r²SCAN+rVV10 predicts that the reaction Si2H5* → SiH(SiH3)* + H* (decomposition of an adsorbed fragment; the group's H moves to a surface Si atom that is three or more bonds from its site, and its Si atom bonds to a surface Si atom that is bonded to its site) at the two atoms of one dimer (Si-Si2H5 and Si-H) on otherwise uncovered Si0.5Ge0.5(001)-2×1, commensurate with the silicon lattice at −2.0% strain (slab model with a 2.36 nm² lateral cell) (remark: not checked against measurements; one random arrangement of the alloy) has an energy of reaction of 0.31 eV.
LC-ωPBE-D3(BJ)/SMD//B3LYP-D4 predicts that F⁻-induced Si–O bond scission in the SiO2 model cluster Si(OH)3-OSi(OH)3 in water (1 M etchant, 2 more waters treated explicitly, associative channel) (remark: this method missed its lab check) has a Gibbs free energy of association of the separated reactants into the reactant complex at 25 °C of -15.9 kJ/mol, a Gibbs energy of activation Δ‡G for TS1 measured from the isolated reactants (formation of the Si-F bond, 25 °C) of 21.6 kJ/mol, a ΔGIM relative to the sum of the isolated reactants (adduct intermediate, T = 25 °C) of 3.0 kJ/mol, a ΔG(isolated reactants → transition state 2) for cleavage of the Si–O bond at 25 °C of 48.2 kJ/mol and a Gibbs free energy of the product complex relative to the separated reactants at 25 °C of 20.4 kJ/mol.
ωB97M-V//ωB97X-D3(BJ) gives gaseous AlMe2(vinyl) (name: dimethyl(vinyl)aluminium) an E(cation//cation) − E(cation//neutral) of -0.89 eV.
r2SCAN gives substitutional Cr on the Ga site in GaN (total magnetic moment 3 μB for q = 0 and 4 μB for q = -1) (remark: one charge would lose its carrier to a band; such barriers missed their lab check, and real ones can be far lower) an electron capture barrier Eb (classical, CCD, initial charge state q = 0) of 0.38 eV, a Marcus barrier for electron capture in charge state 0 of 0.37 eV and a Marcus hole-capture barrier, q = -1 of 2.17 eV.
PBE0-D3(BJ)/SMD//B3LYP-D4 predicts that OH⁻-mediated Si–Ge bond scission in the SiGe model cluster SiH3-GeH3 in water (1 M etchant, 3 more waters treated explicitly, associative channel) (remark: this method missed its lab check; no saddle was found, so a constrained structure stands in for it; in ωB97M-V/SMD it lies below a neighboring minimum, so is no barrier from that side) has a ΔG(isolated reactants → transition state 2) for cleavage of the Si–Ge bond at 25 °C of 34.5 kJ/mol.
scalar-relativistic MP2 predicts that an isolated neutral Al–W atom pair (lowest electronic state found, relative to the separated-atom limit) (remark: not checked against measurements; lacks spin-orbit coupling, which matters here) has an interatomic potential energy U(r) at r = 1.5 Å of 13.40 eV, an interatomic potential energy U(r) at r = 1.6 Å of 8.825 eV, an interatomic potential energy U(r) at r = 1.8 Å of 3.325 eV, an interatomic potential energy U(r) at r = 2 Å of 0.410 eV, an interatomic potential energy U(r) at r = 2.2 Å of -1.469 eV and an interatomic potential energy U(r) at r = 2.4 Å of -2.146 eV.
transition-state theory on rev-vdW-DF2//r²SCAN+rVV10 predicts that the reaction [C2H3O2]* + MoOF4 → F* + [C2H3O2]MoOF3* at a full inhibitor layer of acetic acid (bound by AcOH + OH* → C2H3O2* + H2O; 5.4 per nm²), less one molecule per cell, on amorphous Al2O3 surface bearing 7.2 OH groups per nm² (10 Pa gas pressure, 1.11 nm² cell) (remark: not checked against measurements; an unconfirmed saddle; in the adsorbed product the ligand only bridges to the surface; one patch of a glass that a learned potential made; the product can fall back, so it assumes a further step that takes 1 s; the reference layer relaxed to a lower form; the slab has a lower form; with estimated vibrations) has a log10 of the net turnover frequency in s⁻¹ at 250 °C, neglecting competing reactions of -9.2, a log10 of the net turnover frequency in s⁻¹ at 400 °C, neglecting competing reactions of -10.3 and a log10 of the net turnover frequency in s⁻¹ at 550 °C, neglecting competing reactions of -11.0.
PBEsol ΔSCF on r²SCAN+rVV10 geometries gives a surface O atom (bonded to 3 Hf, and to Hf of the adsorbate; 1.5 Å below the adsorbate-free surface's top heavy atom) beside the adsorbed product of the step O-H* + O-Hf(C5H5)(NMe2)2* → (O)2Hf(C5H5)(NMe2)* + HNMe2 (earlier: HfCp(NMe2)3 binds at O-H and loses NMe2 as HNMe2) on hydroxylated m-HfO2(-111) with terminal and bridging OH coverages of 2.3 and 2.3 nm⁻² (adsorbate coverage of 0.76 per nm²) (remark: its lab check passed, but had no case like this; the product may have lower forms) an O 1s BE (vs. E_vac of the adsorbate-free surface, one-point calibration to experiment) of 534.85 eV and a binding energy offset of the oxygen 1s photoemission peak from the substrate's own peak of -0.50 eV.
rev-vdW-DF2//r²SCAN+rVV10 predicts that the reaction Al* + 3 F* + NH3(g) → Al vacancy + AlF3(NH3)(g) at a top Al atom (originally bonded to 5 F) on α-AlF3 (11-20) (periodic surface cell, 1.39 nm² in area) (remark: not checked against measurements) has an overall reaction energy per atom removed of 1.82 eV.
optB88-vdW//r²SCAN+rVV10 gives the reaction Si-H* + RuCpEt(CO)2 → Si-Ru(C5H5)(CO)2* + C2H6 (RuCpEt(CO)2 = dicarbonyl(cyclopentadienyl)(ethyl)ruthenium) on dimerized Si(100)-(2×1) surface saturated with one H atom per dimer atom (1.18 nm² of surface per supercell) (remark: r2SCAN+rVV10 missed its lab check on barriers; a lower path may exist) an ETS − EIS, with the adsorbed state as initial state (IS) of 2.03 eV and a ΔETS (vs. separated reactants) of 1.35 eV.
ωB97M-V//ωB97X-D3(BJ) predicts that gaseous AlMe(vinyl) (name: methyl(vinyl)aluminium) has a contribution of aluminum 3p atomic orbitals to the molecular orbital that loses an electron on vertical ionization of 43 %, a contribution of aluminum 3s atomic orbitals to the molecular orbital that loses an electron on vertical ionization of 29 %, a contribution of carbon 2p atomic orbitals to the molecular orbital that loses an electron on vertical ionization of 14 %, a contribution of carbon 2s atomic orbitals to the molecular orbital that loses an electron on vertical ionization of 4 %, a contribution of hydrogen 1s atomic orbitals to the molecular orbital that loses an electron on vertical ionization of 4 % and a proportion of the orbital vacated on vertical ionisation lying outside the occupied shells of the free atoms of 7 %.
r2SCAN predicts that an O atom (bonded to 2 In and 2 Zn; 2.46 Å from the defect) at an O vacancy (charge 0; the missing O was bonded to 3 In and 1 Zn; nearest metals In at 1.7 Å, In at 2.1 Å, Zn at 2.4 Å, In at 2.7 Å and Zn at 3.1 Å) in amorphous 4:2:3 indium-gallium-zinc oxide (remark: not checked against measurements; a learned potential made the glass; it may ionize in a larger cell; with the core hole its sign may differ) has an O 1s BE shift (initial state only) vs. mean O BE of the defect-free film of -0.48 eV and a change in the atom's initial-state O 1s binding energy on introducing the defect of 0.03 eV.